Computed values

crystal; symmetry; case; functional; remark; result
amorphous Ga-Zn-O with Ga:Zn = 2:1; -; Ga atom (bonded to 4 O at 1.83 to 1.88 Å), non-defective cell, melt-quench realization 7; DFT-r2SCAN; "such values missed their lab check; a learned potential made the glass"; "nuclear quadrupole coupling constant C_Q of ⁷¹Ga 11.1 MHz; ηQ 0.60"
gaseous AlCl3(C2H4); -; name: trichloro(ethylene)aluminium; G0W0@ωB97X-D3(BJ)//ωB97X-D3(BJ); not checked against measurements; "binding energy of occupied level 2, counted from the highest, with levels of like energy grouped 11.6 eV; binding energy of occupied level 3, counted from the highest, with levels of like energy grouped 11.9 eV; binding energy of occupied level 4, counted from the highest, with levels of like energy grouped 12.2 eV; binding energy of occupied level 5, counted from the highest, with levels of like energy grouped 13.4 eV; binding energy of occupied level 6, counted from the highest, with levels of like energy grouped 14.7 eV; binding energy of occupied level 7, counted from the highest, with levels of like energy grouped 15.5 eV"
amorphous InGaZnO_x (In/Ga/Zn molar ratio 1/2/1); -; O atom (bonded to 2 Ga and 2 Zn at 1.93 to 2.16 Å), non-defective cell, melt-quench realization 5; DFT-r2SCAN; "such values missed their lab check; a learned potential made the glass"; "¹⁷O quadrupole coupling constant (C_Q) -1.15 MHz; ηQ 0.80"
gas-phase ligand exchange Ni(CH2CHCH2)Cp + SiF4 → NiCpF + SiF3CH2CHCH2; -; -; PBE0-D3(BJ)//ωB97X-D3(BJ); "not checked against measurements; spin-contaminated"; 298 K enthalpy of the transition structure for elementary step 1 of 2 on the singlet PES relative to infinitely separated reactants 118.5 kJ mol⁻¹
tetragonal (P42/nmc) HfO2 with Sr on 6.25% of the cation sites and Mo on 6.25% of the cation sites; -; stress-free, one quasi-random Hf28Sr2Mo2O64 cell; r²SCAN+rVV10; the tetragonal cell is distorted, and is tetragonal only on average; "effective CN of Sr 7.8; average first-shell bond length of Sr 2.440 Å; effective CN of Hf 6.6; average first-shell bond length of Hf 2.136 Å; effective CN of Mo 4.2; average first-shell bond length of Mo 1.814 Å"
one Zr adatom at the triangular-microfaceted B step of the Cu(111) surface; -; -; r²SCAN+rVV10; the adatom is metastable, as it's lower once it enters or rearranges the surface; E(step foot) − E(terrace) -1.119 eV
monoclinic HfO2; P21/c; Tc on Hf's site, charge -1, spin 1, about C1 symmetry, nucleus: Hf with 7 O at 2.04 to 2.25 Å, 3.39 Å from the atom with the most spin; DD-PBE0 on HSE06 geometries; -; Voronoi spin population of the atom 0.001 electrons
clean (111) facet of bixbyite-structured In2O3; -; "surface In atom (bonded to 5 O, and to O of the adsorbate; 0.9 Å below the adsorbate-free surface's top heavy atom) beside intact adsorbed MeOH, coverage 0.56 × 10¹⁴ cm⁻²"; r²SCAN ΔSCF on r²SCAN+rVV10 geometries; -; "In 3d5/2 core-level shift with respect to the substrate line -0.10 eV; initial-state component of the In 3d5/2 binding energy shift with respect to the substrate line -0.25 eV; final-state (screening) contribution to the In 3d5/2 binding energy shift from the substrate line 0.15 eV"
reaction Al(N(CH3)2)3* → Al(N(CH3)2)2* + N(CH3)2* on Al-terminated θ-CuAl2(001) precovered with 1.1 iPr-amd per nm²; -; 1.83 nm² cell, iPr-amd: N,N'-diisopropylacetamidinate; optB88-vdW//rev-vdW-DF2; the same calculation in rev-vdW-DF2 missed its lab check on clean surfaces' barriers; "ETS − E(gas-phase reactant) -1.78 eV; ΔEa,app (covered − clean), with gas-phase reference states 0.17 eV"
AlMo3; Pm-3n, no. 223; point defect Pd_Mo; PBEsol on r²SCAN geometries; not checked against measurements; solution energy of Pd relative to bulk Pd and bulk Mo 0.85 eV
the reaction CH3NCH* → CH3NC* + H* on Si-terminated Mo5Si3(110); -; -; harmonic transition-state theory on RPBE//rev-vdW-DF2; "the barrier may be too low, as DFT didn't follow the whole path; a much lower path may exist"; "200 °C forward rate constant, log10(k/s⁻¹) 6.9; 300 °C forward rate constant, log10(k/s⁻¹) 8.3; 400 °C forward rate constant, log10(k/s⁻¹) 9.3; log10 of the reverse rate coefficient in s⁻¹ per surface site at 300 °C, for unit coverages of the reacting species 7.6"
protolytic equilibrium [CeF3(H2O)4] ⇌ H⁺ + [CeF3(OH)(H2O)2]⁻ + H2O in aqueous medium; -; -; LC-ωPBE-D3(BJ)/SMD//B3LYP-D4 with no outer waters and a literature proton hydration energy; "the same calculation in ωB97M-V/SMD missed its lab check; the method's mean absolute error on like measurements is 4.1 log units"; pKa value at 25 °C 14.7